{"formula": "Ba2Ag2Au", "sg": "No. 38", "xc": "r²SCAN", "CIE L*": 78, "a* (CIELAB colour)": 4, "CIELAB b*": 10, "C* (CIELAB color)": 10}